DFT results

Q: What does B3LYP-D4/C-PCM with no outer waters give for [Mn(NH$_3$)(OH)(H$_2$O)$_4$]+ in water (octahedral, S = 5/2)?
A: The O-H bond length of the most positive H is 0.971 Å, the zero-point energy is 376.8 kJ/mol and the coordination number of Mn is 6.

Task: estimate the B3LYP-D4/C-PCM with no outer waters result for [CuF(H$_2$O)$_5$]+ in water (geometry: octahedral, multiplicity: 2).
Answer: O-H bond length of the most positive H 0.972 Å, zero-point energy 321.4 kJ/mol and coordination number of Cu 6

Task: estimate the B3LYP-D4/C-PCM with no outer waters result for aqueous [TiO(C2H4O2)(H2O)4]²⁺ (distorted octahedral, singlet, ligand bound by 1 carboxyl O, protonated at carboxyl O; ligand, in any protonation state: acetate).
Answer: O-H bond length of the most positive H 0.972 Å, zero-point energy 430.7 kJ/mol and coordination number of Ti 6

Task: estimate the B3LYP-D4/C-PCM with no outer waters result for [Cd(C$_2$H$_6$O$_7$P$_2$)(H$_2$O)$_4$] dissolved in water (octahedral, singlet, ligand bound by 2 phosphoryl O, protonated at alcohol O and phosphoryl O ×2; ligand, in any protonation state: 1-hydroxyethane-1,1-diphosphonate).
Answer: O-H bond length of the most positive H 0.973 Å, zero-point energy 537.4 kJ/mol and coordination number of Cd 6